formula	system	method	remark	ordinary component of the high-frequency dielectric tensor, E ⊥ c	optical dielectric constant along the c-axis
wurtzite GaN with Sc on 25% of the cation sites, with the dopants filling adjacent basal planes in turn	stress-free, Ga36Sc12N48 cell	r2SCAN	the same calculation in r2SCAN+rVV10 missed its lab check	5.79	5.71
wz-GaN	σ = 0	LDA	the same calculation in r2SCAN+rVV10 missed its lab check	5.64	5.82
Ca-doped wurtzite ZnO with Ca on 41.7% of cation sites	σ = 0, single SQS configuration, Zn₂₈Ca₂₀O₄₈	HSE06	the same calculation in r2SCAN+rVV10 missed its lab check	3.39	3.39
Gd-doped wurtzite AlN with Gd on 8.33% of cation sites	(0001) film, +2% biaxial strain, one Al₄₄Gd₄N₄₈ SQS	r2SCAN	the same calculation in r2SCAN+rVV10 missed its lab check	4.55	4.68
Lu-doped wurtzite Al₀.₈₃Sc₀.₁₇N with Lu on 12.5% of cation sites	σ = 0, single SQS configuration, Al₃₄Sc₈Lu₆N₄₈	LDA	the same calculation in r2SCAN+rVV10 missed its lab check	5.27	5.56
Li-Si co-doped wurtzite GaN with 12.5% Li and 25% Si on the cation sites	σ = 0, single SQS configuration, Ga₃₀Si₁₂Li₆N₄₈	LDA	the same calculation in r2SCAN+rVV10 missed its lab check	5.27	5.48
Ca-Si co-doped wurtzite AlN with 8.33% Ca and 8.33% Si on the cation sites	(0001) film, +1% biaxial strain, one Al₄₀Ca₄Si₄N₄₈ SQS	PBEsol	the same calculation in r2SCAN+rVV10 missed its lab check	4.76	4.95
La-doped wurtzite AlN with La on 8.33% of cation sites	σ = 0, single SQS configuration, Al₄₄La₄N₄₈	LDA	the same calculation in r2SCAN+rVV10 missed its lab check	5.02	5.19
Zn-W co-doped wurtzite GaN with 12.5% Zn and 4.17% W on the cation sites	σ = 0, single SQS configuration, Ga₄₀Zn₆W₂N₄₈	LDA	the same calculation in r2SCAN+rVV10 missed its lab check	6.30	6.66
wz-ZnO	(0001) film, εxx = εyy = -2%	r²SCAN+rVV10	this method missed its lab check	4.36	4.54
Zn-Sn co-doped wurtzite AlN with 25% Zn and 25% Sn on the cation sites	σ = 0, single SQS configuration, Al₂₄Zn₁₂Sn₁₂N₄₈	HSE06	the same calculation in r2SCAN+rVV10 missed its lab check	5.10	5.30
Gd-doped wurtzite GaN with Gd on 50% of cation sites	σ = 0, single SQS configuration, Ga₂₄Gd₂₄N₄₈	r²SCAN+rVV10	this method missed its lab check	6.39	6.47